Computed values

H4FeO2Br2 (C2/m) / TASK / largest atomic spin magnetic moment: 3.713 μ_B
CaNbRh2 (P4/mmm, no. 123) / r2SCAN+D3(BJ) / DOS near EF (about ±0.2 eV): 0.758 states/eV per atom / mean Fermi speed: 2.862 10⁵ m/s
Ca4AsS2Cl (I4/mmm), P substituting for As, 1 in 4 / TASK / calculated largest gap near EF: 2.514 eV / calculated E_gap (HOMO-LUMO): 2.514 eV
K3CrH6 (Fm-3m, no. 225) / HSE12s / largest atomic spin magnetic moment: 2.454 μ_B
ScCuZrSe4 (Imma, no. 74), neutral selenium monovacancy (next to 1 Cu, 2 Sc and 1 Zr), 28-atom cell, μi = μi(pure element) / HSE06 (remark: doubtful: it includes the strain energy of another functional's geometry) / defect formation enthalpy ΔHf: 3.76 eV
Zr2TiN2 (C2/m, no. 12) / r2SCAN / atomic volume: 13.5 Å3/atom
Hf2AuSi2 (P4/mbm) / MACE-MPA-0 (machine-learned potential) / VRH shear modulus G: 46.86 GPa / Young's modulus (Voigt–Reuss–Hill average): 126.0 GPa / elastic stiffness c11: 143.0 GPa / elastic stiffness c12: 125.9 GPa / elastic stiffness c13: 123.6 GPa / elastic stiffness c33: 195.9 GPa
NaSO2Br (P2_1/m, no. 11) / HSE06 / calculated Eg^dir: 2.557 eV / mh* (harmonic average over directions): 0.782 m₀